Computed values

compound & symmetry & method & result \\
\hline
HfTiW2As4 & Cm & DFT-r2SCAN & mean distance from Ti to its 8 nearest neighbours 2.737 Å; mean distance from Hf to its 8 nearest neighbours 2.771 Å \\
Ta$_3$Ti$_2$WRu$_6$ & Imm2 & DFT-r2SCAN & mean distance from Ti to its 8 nearest neighbours 2.680 Å \\